Calculated properties

compound	space group	system	method	remark	result	experiment
kesterite Ag2ZnGeS4	I-4	-	DFT-r2SCAN	-	shear modulus 19 GPa; Young's modulus 51 GPa	-
Rb2PO3F	Pnma	-	DFT-r2SCAN	-	density 3.52 g/cm³; energy above competing phases -32 meV/atom; cohesive energy 4.64 eV/atom	-
Cu3VTe3Se	R3m	-	DFT-r2SCAN	-	net magnetic moment 0.0 μB/atom	-
cubic CrIn4(211) surface	Im-3m	-	DFT-r2SCAN	-	surface energy 0.8 J/m2	-
hexagonal Ti2In2N	P6_3/mmc	-	DFT-r2SCAN	-	volume 16 Å³/atom	-
α-trilithium hexafluoroaluminate	-	-	DFT-r2SCAN	-	volume 9 Å³/atom	-
orthorhombic Al2Se2S	Imm2	-	AFQMC on the volume (with the RPA's size correction)	-	bulk modulus by AFQMC 35 GPa; volume by AFQMC 23.65 Å³ per atom; correction by AFQMC to the volume -3.0 %	-
monoclinic C9H11O2N3S	Cc	-	r2SCAN+D4	-	volume 9 Å³/atom	-
orthorhombic Mn3Co	Cmcm	-	DFT-r2SCAN	-	largest atomic moment 3.59 μB; magnetisation 1.01 T; size of the spin polarisation at Fermi level 6 %; lead of parallel spins over the best other order -245 meV per magnetic atom	-
K2MgF4	I4/mmm	-	DFT-r2SCAN	-	density 2.88 g/cm³; energy above competing phases -2 meV/atom; cohesive energy 4.39 eV/atom	density 2.88 g/cm³ (pycnometry)
columbite-type NiV2O6	Pbcn	-	PBEsol+DMFT at 600 K	-	magnetic ions' share of the states at the poorer edge of that gap 4 %	-
orthorhombic ZrMnSi	Pnma	-	DFT-r2SCAN	-	largest atomic moment 2.62 μB; magnetisation 0.52 T	-
monoclinic zirconium oxide	-	-	the RPA on formation and cohesion (on r2SCAN's orbitals)	-	cohesive energy by the RPA 7.31 eV per atom	cohesive energy 7.63 eV per atom (monoclinic, atomization enthalpy at 298 K, thermochemical cycle)
cubic cesium strontium chloride(110) surface	-	-	r2SCAN+rVV10	perhaps lowered by a distortion	surface energy 0.3 J/m2	-
SiI2Br	C2/m	(13-1) surface	r2SCAN+rVV10	-	surface energy 0.1 J/m2	-
monoclinic Er2Fe2Ge2C	C2/m	-	DFT-r2SCAN	-	formation energy -0.6 eV/atom	-